| crystal | symmetry | case | method | remark | result |
|---|---|---|---|---|---|
| Pb3CdSeTe3(010) slab | Amm2 | 22.0-Å-thick slab | DFT-HSE06 | doubtful: the cell's symmetry or starting geometry may have kept it from a lower structure | calculated band gap Eg 0.7 eV |
| TiCo4Al5 | P4/mmm | neutral Ti-on-Co antisite (site 2 of 2), 40-atom cell, from the pure elements | SevenNet-l3i5 (machine-learned potential) | - | ΔEf 1.4 eV |
| BaSrNCl | R3m | - | DFT-HSE06 | - | calculated Eg (direct) 2.535 eV |
| Fe2CoPt3Ni2 | Pmmm | manganese on the iron site (Mn_Fe), sublattice concentration 1/8 | DFT-r2SCAN | - | electronic density of states near the Fermi level (within about 0.4 eV) 0.450 states/eV per atom; degree of spin polarisation around EF -36.54 %; net magnetic moment of the simulation cell (spin only) 45.09 μ_B; maximum site-projected spin moment 3.890 μ_B |
| HfAu5Zn4 | P4/mmm | - | DFT-HSE06 | doubtful: it includes the strain energy of another functional's geometry | formation energy from the elements -0.3 eV/atom |
| Mg4LaGa3 | P4/mmm | neutral gallium vacancy (V_Ga) (8-fold site), supercell of 32 atoms | DFT-r2SCAN | - | average outward displacement of the defect's nearest neighbors 0.016 Å; largest displacement of a host atom 0.068 Å |
| Hf4ZrCu | P4/mmm | tantalum on the zirconium site (Ta_Zr), sublattice concentration 1/4 | DFT-PBEsol | - | electronic density of states near the Fermi level (within about 0.4 eV) 1.031 states/eV per atom |
| MgRuGa2 | P21/c | (010) surface, 7.4 Å film | DFT (LDA) | doubtful: it includes the strain energy of another functional's geometry | surface energy γ 1.8 J/m2 |